Formula, Case, Theory, Remark, Result
an adlayer of atomic I on Si-terminated tetragonal MoSi2(112), 1.24 nm² cell, RPBE//rev-vdW-DF2, not checked against measurements, "average formation energy per adsorbed species at 0.8 per square nanometre, relative to I2 in the gas phase -1.32 eV; average formation energy per adsorbed species at 1.6 per square nanometre, relative to I2 in the gas phase -1.30 eV; average formation energy per adsorbed species at 3.2 per square nanometre, relative to I2 in the gas phase -1.21 eV; average formation energy per adsorbed species at 4.8 per square nanometre, relative to I2 in the gas phase -1.12 eV"
"CH3CH(CH3)O(ads) layer on C49-TiSi2(021) (Si-term., a < c < b)", surface cell area 1.36 nm², RPBE//rev-vdW-DF2, not checked against measurements, "Ē_f per adsorbate (θ = 5.2 nm⁻², zero of energy: CH4(g), H2O(g), H2(g)) 2.68 eV; Ē_f per adsorbate (θ = 5.9 nm⁻², zero of energy: CH4(g), H2O(g), H2(g)) 3.00 eV"
an adlayer of CHC on Mo(111), 1.2 nm² cell, optB88-vdW//rev-vdW-DF2, -, "average formation energy per adsorbate at a coverage of 10.0 nm⁻², relative to gas-phase CH4 and H2 2.37 eV"
Al(CH3)-covered Ni(111), surface cell area 0.85 nm², optB88-vdW//rev-vdW-DF2, not checked against measurements; the surface itself rearranges; at best metastable in rev-vdW-DF2, "adsorbate formation energy averaged over the layer, 13.0 nm⁻², with chemical potentials set by Al(s), CH4(g) and H2(g) 0.05 eV"
BH-covered Ru(10-11), surface cell area 0.93 nm², r²SCAN+rVV10//rev-vdW-DF2, lies above a mixture of thinner and denser layers in rev-vdW-DF2, "average formation energy per adsorbate at a coverage of 19.4 nm⁻², relative to gas-phase BH3 and H2 -1.88 eV"
an adlayer of CH on Rh(211), 1.07 nm² cell, optB88-vdW//rev-vdW-DF2, -, "average formation energy per adsorbate at a coverage of 0.9 nm⁻², relative to gas-phase CH4 and H2 0.65 eV; average formation energy per adsorbate at a coverage of 3.7 nm⁻², relative to gas-phase CH4 and H2 0.65 eV; average formation energy per adsorbate at a coverage of 5.6 nm⁻², relative to gas-phase CH4 and H2 0.67 eV; average formation energy per adsorbate at a coverage of 7.5 nm⁻², relative to gas-phase CH4 and H2 0.77 eV; average formation energy per adsorbate at a coverage of 9.4 nm⁻², relative to gas-phase CH4 and H2 0.91 eV; average formation energy per adsorbate at a coverage of 11.2 nm⁻², relative to gas-phase CH4 and H2 1.03 eV"